| crystal | symmetry | system | theory | result |
|---|---|---|---|---|
| (010) double perovskite ZrLa2MgO6 surface | - | 5.8-Å-thick slab | DFT-HSE06 | surface energy 1.1 J m-2 |
| trigonal CoTiSi | P31m | - | DFT-r2SCAN | DOS near E_F (about ±0.4 eV) 0.625 states/eV per atom |